First-principles data

Pt$_3$Pd$_2$Cu(10$\bar{1}$0) surface (P$\bar{3}$m1), 9.4 Å slab by MACE-MPA-0 (machine-learned potential) -> E$_{surf}$ 1.81 J m-2
Mg6In2N (P4/mmm), neutral N vacancy, 36-atom cell by GGA-PBEsol -> N(E) within ~0.4 eV of E$_F$ 0.357 states/eV per atom
Y2IrPt3Al4 (P-4m2), La substituting for Y, 1 in 8 by vdW-DF-cx -> N(E) within ~0.4 eV of E$_F$ 0.554 states/eV per atom
Cd$_3$Zn$_2$Te$_5$(010) surface (Cm), 8.9 Å slab by GGA-PBEsol -> electron affinity χ 3.69 eV
Zr$_3$GaO (Cmcm) by GGA-PBEsol -> N(E) within ~0.2 eV of E$_F$ 0.507 states/eV per atom, isotropic shear modulus μ (Hill approximation) 77.24 GPa, modulus of elasticity (Hill average) 198.8 GPa, ν (Hill average) 0.287, longitudinal sound velocity v$_l$ (polycrystalline) 5.983 km s⁻¹, transverse sound velocity v$_t$ of the polycrystalline aggregate 3.269 km s⁻¹
PdAg (P$\bar{6}$m2), neutral interstitial N, 36-atom supercell by r2SCAN+SOC -> N(E) within ~0.4 eV of E$_F$ 0.426 states/eV per atom
HBiSe$_2$O$_6$, neutral Se vacancy defect (site 1 of 2) in a sheet, 30-atom supercell by r2SCAN+D3(BJ) (remark: doubtful) -> ionization potential 6.02 eV
Sc4Ru2ZnGa (R-3m) by PET-MAD-S 1.6 (machine-learned potential) -> compression modulus 105 GPa
SrNiCu$_2$(11$\bar{2}$0) surface (R3m), 8.2 Å slab by MS1 (remark: doubtful: it includes the strain energy of another functional's geometry) -> E$_{surf}$ 1.11 J m-2
G-phase Ti$_6$Ni$_7$Al$_{16}$, Sn incorporated on the Al sublattice (12-fold site), sublattice concentration 1/16 by mBEEF -> N(E) within ~0.4 eV of E$_F$ 0.395 states/eV per atom
Mg$_3$CdO$_4$ (Pmn2$_1$), Ga incorporated on the Cd sublattice, sublattice concentration 1/4 by LDA (remark: doubtful: it includes the strain energy of another functional's geometry) -> ΔE$_{sub}$ -1.00 eV
Rh$_4$BiP$_3$S$_4$ (R3) by MACE-MPA-0+D3(BJ) (machine-learned potential) -> transverse sound velocity v$_t$ of the polycrystalline aggregate 3.307 km s⁻¹, Debye temperature Θ$_D$ from the average sound velocity 433.6 K